Computed values

DFT (PBEsol) run on Ti4C3As [R-3m] finished: DOS near EF (about ±0.2 eV) = 0.415 states/eV per atom
rVV10 run on NbMoAl6 [P4/mmm], -1.5% strain applied along the [001] axis finished: DOS near EF (about ±0.2 eV) = 0.515 states/eV per atom, strain energy = 2.559 meV per atom, uniaxial tensile stress (negative in compression) = -3.483 GPa
HSE06 hybrid DFT run on Nb3V2Te4 [Cm], on the lattice of Ta2Nb3Te4 finished: DOS near EF (about ±0.2 eV) = 0.517 states/eV per atom
optPBE-vdW run on MoZn [I4/mmm], +2% (100) biaxial strain, out-of-plane dimension fixed finished: DOS near EF (about ±0.2 eV) = 0.410 states/eV per atom
DFT-LDA run on VBBiO [P4/nmm] finished: DOS near EF (about ±0.2 eV) = 0.502 states/eV per atom, spin polarization ratio near the Fermi energy = 36.12 %, maximum site-projected spin moment = 1.557 Bohr magnetons
rMS-RPBEl run on SnGeSe3 [P-31m] finished: DOS near EF (about ±0.2 eV) = 0.412 states/eV per atom
AM05 run on Sb4SSe5 [C2/m] finished: DOS near EF (about ±0.2 eV) = 0.136 states/eV per atom
revTPSS run on β-Sn [I41/amd], shear strain of +2.25% between the [110] and [001] directions finished: DOS near EF (about ±0.2 eV) = 0.458 states/eV per atom, average Fermi velocity = 13.03 10⁵ m/s, strain energy = 0.817 meV per atom, τ = 0.450 GPa
DFT (PBEsol) run on Rh3Ru5 [P2/m], P = 4 GPa finished: DOS near EF (about ±0.2 eV) = 0.953 states/eV per atom
DFT-LDA run on CuPtNiGa [P4/nmm] finished: DOS near EF (about ±0.2 eV) = 0.408 states/eV per atom
DFT-LDA run on BeCdPb2As4 [I-4] finished: DOS near EF (about ±0.2 eV) = 0.101 states/eV per atom
r2SCAN meta-GGA run on W3Pt [Pm-3n], cell parameters taken from V3Pt (remark: doubtful) finished: DOS near EF (about ±0.2 eV) = 0.747 states/eV per atom
DFT-LDA run on Mo4AlGeC2 [P-6m2] finished: DOS near EF (about ±0.2 eV) = 0.569 states/eV per atom
r2SCAN meta-GGA run on W [Fm-3m] finished: DOS near EF (about ±0.2 eV) = 1.275 states/eV per atom, average Fermi velocity = 4.648 10⁵ m/s
rVV10 run on MnCo2Ir2ZnGa2 [P4mm] finished: DOS near EF (about ±0.2 eV) = 0.653 states/eV per atom, spin polarization ratio near the Fermi energy = 49.32 %, maximum site-projected spin moment = 2.859 Bohr magnetons
r2SCAN meta-GGA run on La6InGa [P-6m2], at 3 GPa finished: DOS near EF (about ±0.2 eV) = 1.114 states/eV per atom
DFT (PBEsol) run on Nb4Cr2IrRh [P4/mmm] finished: DOS near EF (about ±0.2 eV) = 0.713 states/eV per atom
LDA (VWN)+SOC run on NbNi2Al [P4/mmm] finished: DOS near EF (about ±0.2 eV) = 0.684 states/eV per atom
AM05 run on HfV2In [P4/mmm] (remark: not the ground state; doubtful) finished: DOS near EF (about ±0.2 eV) = 1.432 states/eV per atom, average Fermi velocity = 1.973 10⁵ m/s
mBEEF run on MnIrO4 [P2/m], -1% biaxial strain in the (100) plane (remark: doubtful) finished: DOS near EF (about ±0.2 eV) = 0.383 states/eV per atom, spin polarization ratio near the Fermi energy = 58.95 %, maximum site-projected spin moment = 2.962 Bohr magnetons
WC run on WPt6Sn [P4/mmm] finished: DOS near EF (about ±0.2 eV) = 0.828 states/eV per atom
MS0 run on AuPbBi [P3m1], (0001) biaxial strain, ε = -1% finished: DOS near EF (about ±0.2 eV) = 0.455 states/eV per atom, average Fermi velocity = 9.932 10⁵ m/s, average in-plane stress (tensile positive) = -0.422 GPa
TASK run on Sc4RhCo3 [P4/mmm] finished: DOS near EF (about ±0.2 eV) = 0.394 states/eV per atom
DFT (PBEsol) run on rock-salt LuBi [Fm-3m] finished: DOS near EF (about ±0.2 eV) = 0.153 states/eV per atom, average Fermi velocity = 7.631 10⁵ m/s
DFT (PBEsol) run on SrAuIn2Ge [I4mm] finished: DOS near EF (about ±0.2 eV) = 0.261 states/eV per atom
optPBE-vdW run on Ca6Mg2CN [P4/mmm], P = 0.5 GPa finished: DOS near EF (about ±0.2 eV) = 0.920 states/eV per atom
r2SCAN meta-GGA run on W3Ru4Ti [I4/mmm] finished: DOS near EF (about ±0.2 eV) = 0.572 states/eV per atom, Hill-averaged shear modulus GH = 105.8 GPa, E_Hill = 283.0 GPa, stiffness matrix element C11 = 394.7 GPa, stiffness matrix element C12 = 228.8 GPa, stiffness matrix element C13 = 237.0 GPa
DFT (PBEsol) run on Na2FeH4 [I4/mmm] finished: DOS near EF (about ±0.2 eV) = 0.480 states/eV per atom, spin polarization ratio near the Fermi energy = -80.61 %, Hill-averaged shear modulus GH = 34.57 GPa, E_Hill = 80.06 GPa, stiffness matrix element C13 = 17.13 GPa, stiffness matrix element C33 = 75.52 GPa
rev-vdW-DF2 run on AsSe [F-43m], P = 4.5 GPa finished: DOS near EF (about ±0.2 eV) = 0.614 states/eV per atom, average Fermi velocity = 7.350 10⁵ m/s, enthalpy with the Cmc21 phase taken as zero = 485.9 meV per atom
r2SCAN meta-GGA run on SrRhNiBiSb [P4/nmm], +2.25% shear strain between [100] and [001] finished: DOS near EF (about ±0.2 eV) = 0.657 states/eV per atom, τ = 0.677 GPa
DFT-LDA run on zinc-blende CaAs finished: DOS near EF (about ±0.2 eV) = 3.674 states/eV per atom, average Fermi velocity = 0.728 10⁵ m/s, energy difference ΔE with respect to the P-62m phase = 924.7 meV per atom
HSE06 hybrid DFT run on SrPd5 [F-43m] finished: DOS near EF (about ±0.2 eV) = 0.607 states/eV per atom, Hill-averaged shear modulus GH = 33.44 GPa, E_Hill = 91.02 GPa, stiffness matrix element C11 = 144.9 GPa, stiffness matrix element C12 = 91.12 GPa, stiffness matrix element C44 = 38.70 GPa